Computed values

PBEsol predicts that PtAg5 (Pm) has a near-Fermi-level density of states (DOS, window half-width ≈ 0.4 eV) of 0.327 states/eV per atom.
r2SCAN predicts that a neutral silver self-interstitial (Ag<sub>i</sub>) in AgNaO (Cmme, No. 67) (24-atom supercell, elemental reference states) has a formation energy E<sub>f</sub> of 3.0 eV.
r2SCAN predicts that the (10-10) Ir<sub>3</sub>VCa<sub>2</sub> surface (P6<sub>3</sub>/mmc, No. 194) (4.7 Å slab) has an average distance from each atom to its closest neighbor of 2.669 Å, an extent of the slab's atomic coordinates along the surface normal of 3.774 Å and a min. internuclear distance of 2.479 Å.
r2SCAN gives a nitrogen dopant on a carbon site (N<sub>C</sub>) (site 2 of 2) in beta-Nb<sub>2</sub>C (1 in every 9 substituted) a ΔE<sub>sub</sub> of -1.4 eV.
vdW-DF-cx predicts that Pd<sub>2</sub>Rb<sub>3</sub>CsSe<sub>4</sub> (Cm, No. 8) has a calculated electronic band gap of 0.8 eV.
rVV10 predicts that the (110) Rh<sub>4</sub>Cr surface (I4/m, No. 87) (12.6 Å slab) has a work function Φ of 4.9 eV.
r2SCAN predicts that the (10-10) ZnTe surface (P6<sub>3</sub>mc, No. 186) (11.1 Å slab) has an average distance from each atom to its closest neighbor of 2.583 Å, an extent of the slab's atomic coordinates along the surface normal of 10.46 Å and a min. internuclear distance of 2.482 Å.
r2SCAN gives a neutral aluminum antisite on the germanium site (Al<sub>Ge</sub>) in Al<sub>6</sub>CoGe<sub>2</sub> (P31m, No. 157) (27 atoms per supercell) a mean radial displacement of the defect's first coordination shell (positive outward) of -0.026 Å and a maximum atomic displacement in the host lattice of 0.070 Å.
PBEsol gives Ga<sub>2</sub>CuSc<sub>2</sub> (C2/m, No. 12) (remark: without LO-TO splitting) an ω<sub>max</sub>(Γ) of 260 cm⁻¹.
r2SCAN predicts that a boron dopant on a carbon site (B<sub>C</sub>) (site 2 of 3) in Nb<sub>8</sub>C<sub>3</sub>N<sub>5</sub> (Amm2, No. 38) (1 in every 6 substituted) has a ΔE<sub>sub</sub> of 1.4 eV.
r2SCAN+D3(BJ) predicts that P substituting for Se (site 1 of 5) in HfSSe (P1) (1 in 10) has a ΔE<sub>sub</sub> of 2.3 eV.
r2SCAN gives a neutral scandium self-interstitial (Sc<sub>i</sub>) in HfScSb (P4/nmm, No. 129) (24 atoms per supercell) a near-Fermi-level density of states (DOS, window half-width ≈ 0.4 eV) of 0.783 states/eV per atom.
HSE12s gives a neutral silicon antisite on the carbon site (Si<sub>C</sub>) (site 3 of 5) in Sn<sub>4</sub>Si<sub>4</sub>C<sub>5</sub>Ge<sub>3</sub> (P1, No. 1) (32 atoms per supercell) a near-Fermi-level density of states (DOS, window half-width ≈ 0.4 eV) of 0.075 states/eV per atom.
LDA gives Cu2AgIn2Sn (P-4m2) a near-Fermi-level density of states (DOS, window half-width ≈ 0.4 eV) of 0.330 states/eV per atom.
r2SCAN predicts that Sn substituting for In in ScZr9In2 (P4/mmm) (1 in 4) has a ΔE<sub>sub</sub> of -0.4 eV.
PBEsol gives an aluminum dopant on a molybdenum site (Al<sub>Mo</sub>) in scheelite-type MoSrO<sub>4</sub> (I4<sub>1</sub>/a, No. 88) (1 in every 4 substituted) (remark: doubtful: it relaxed to a cell whose proportions differ from the given one's by over 8%) a net spin magnetisation per cell of 3 Bohr magnetons and a highest spin moment of any atom of 0.548 Bohr magnetons.
HSE06 predicts that Ga<sub>4</sub>Au<sub>2</sub>ReMn (C2/m, No. 12) has a calculated electronic band gap of 0.0 eV.
LDA (VWN) predicts that the (0001) Ni<sub>3</sub>Rh<sub>2</sub> surface (R-3m, No. 166) (10.3 Å slab) (remark: doubtful: it includes the strain energy of another functional's geometry) has a surface energy σ of 2.6 J m-2.
r2SCAN+SOC gives a sulfur dopant on an oxygen site (S<sub>O</sub>) (4-fold site) in orthorhombic MgSiO<sub>3</sub> perovskite (1 in every 24 substituted) a calculated widest DOS gap near the Fermi level E<sub>F</sub> of 5.160 eV and a calculated energy gap between occupied and unoccupied states of 5.160 eV. Experiment gives undoped MgSiO3 (enstatite, Pbca) a band gap of 8.8 eV (300 K, normal-incidence specular reflectance).
r2SCAN predicts that Al<sub>4</sub>Cu<sub>3</sub>Ir<sub>4</sub>Mo (C2, No. 5) has a calculated electronic band gap of 0.0 eV.
r2SCAN predicts that the (100) NiY<sub>2</sub>BaO<sub>5</sub> surface (Immm, No. 71) (7.5 Å slab) (remark: not the ground state; doubtful: two programs disagree under PBEsol) has an E<sub>vac</sub> − E<sub>VBM</sub> of 3.7 eV.
optB86b-vdW predicts that a hafnium dopant on a calcium site (Hf<sub>Ca</sub>) in AlAu<sub>2</sub>Ca (P6<sub>3</sub>/mmc, No. 194) (1 in every 8 substituted) (remark: doubtful: it includes the strain energy of another functional's geometry) has a ΔE<sub>sub</sub> of 0.8 eV.
PBEsol predicts that a neutral Cu-on-Ni antisite in NiCu2Si (I-4m2) (32-atom cell) has a near-Fermi-level density of states (DOS, window half-width ≈ 0.4 eV) of 0.399 states/eV per atom.
PBEsol predicts that ZnCdMg<sub>2</sub>O<sub>4</sub> (I-42m, No. 121) has an average volume per atom of 13 Å³/atom.